Q: What does GGA-PBEsol give for ScRuGe in P-62m?
A: The E_f is -0.83 eV per atom.

Task: estimate the GGA-PBE result for PbAs2Nb2O9 in I4/mmm.
Answer: E_f -1.78 eV per atom

Task: estimate the MACE-MPA-0 (machine-learned potential) result for ordered Cd0.5Zn0.5O in Cm (P1 ordered phase, 54% dissimilar pairs).
Answer: E_f -1.33 eV per atom

Task: estimate the LDA result for ordered Pt2Si0.5Ge2.5 in Imm2 (remark: doubtful: it includes the strain energy of another functional's geometry).
Answer: E_f 0.16 eV per atom

Task: estimate the rev-vdW-DF2 result for WSnS4 in P-6m2.
Answer: E_f -0.46 eV per atom

Task: estimate the PET-OMat-S (machine-learned potential) result for cobalt monosilicide in Fm-3m.
Answer: E_f 0.11 eV per atom
In experiments on CoSi (FeSi type, P213), the formation enthalpy is -24 kcal/mol.

Q: What does r²SCAN give for Bi2Sr2CaCu2O8 (Bi2212) in I4/mmm (remark: doubtful: it includes the strain energy of another functional's geometry)?
A: The E_f is -1.82 eV per atom.

Q: What does r²SCAN give for Si5GeN8 in Cc (remark: doubtful)?
A: The E_f is -1.14 eV per atom.

Q: What does GGA-PBE give for cubic GeTiO3?
A: The E_f is -1.98 eV per atom.

Q: What does r²SCAN give for SrPbZrHfO6 in Pm (remark: doubtful: it includes the strain energy of another functional's geometry)?
A: The E_f is -3.24 eV per atom.

Q: What does r²SCAN give for NbZrCN in R3m?
A: The E_f is -1.29 eV per atom.

Task: estimate the PET-OMAD-S (machine-learned potential) result for ordered Ta0.25Nb0.75Bi in Pmm2.
Answer: E_f 0.29 eV per atom

Q: What does GGA-PBEsol give for Cd2SbVAs4 in Pmm2?
A: The E_f is 0.10 eV per atom.

Q: What does PET-OMat-S (machine-learned potential) give for ordered In0.2Ga0.8As0.5Sb0.5 in Cm?
A: The E_f is -0.20 eV per atom.

Task: estimate the PET-OMat-S (machine-learned potential) result for WPI in P-6m2 (remark: doubtful: it includes the strain energy of another functional's geometry).
Answer: E_f 0.41 eV per atom

Q: What does r²SCAN give for HfSnS4 in I41/a (remark: doubtful: it includes the strain energy of another functional's geometry)?
A: The E_f is -0.99 eV per atom.